Formula	Space group	Case	Theory	Remark	Result
Rh3AgCu2Al2	Pmmm	-	DFT (LDA)	-	DOS near E_F (about ±0.2 eV) 0.379 states/eV per atom
Ga2Cu2La	P4/nmm, #129	-	r2SCAN-L	doubtful: it includes the strain energy of another functional's geometry	ΔE_f -0.46 eV atom⁻¹
WS2	-	sheet, -1% biaxial strain in its plane	DFT-r2SCAN	-	ionization potential 5.86 eV
Sc4ZrZn5	P4/mmm	-	r2SCAN+D3(BJ)	-	ΔE_f -0.41 eV atom⁻¹
SnAlFe	I4mm, #107	-	LAK	doubtful: the run may have ended in a false, metastable or unconverged electronic or spin state	magnetic moment per atom 0.39 Bohr magnetons per atom
La2YIn3Te6	C2/m	-	SCAN	-	hole effective mass (harmonic mean over directions) 0.208 m₀
Al5PAs2Sb2	I-4m2, #119	-	rSCAN	-	cell volume per atom 24.8 Å³ per atom
Cu2Cd3LiMg2	C222, #21	-	AM05	-	calculated band gap 0.00 eV
CuNi2Ti3	P-3m1, #164	-	DFT-PBEsol	-	cell volume per atom 13.4 Å³ per atom
MnIr2Zn	P4/mmm	-	DFT-PBEsol	not the ground state	polycrystalline longitudinal sound velocity 5.239 km/s; transverse wave speed c_T in a polycrystalline solid 2.875 km/s; θ_D from elastic constants 405.7 K
Zn3HgS3Te	P3m1, #156	-	Stillinger-Weber (force field)	-	VRH shear modulus G 33.56 GPa; Hill Young's modulus E_H 90.15 GPa; second-order elastic constant C11 161.9 GPa; second-order elastic constant C12 83.22 GPa; second-order elastic constant C13 63.79 GPa; second-order elastic constant C33 127.7 GPa
Ti2SrO4	Cmcm, #63	-	mBEEF	-	DOS near E_F (about ±0.4 eV) 0.405 states/eV per atom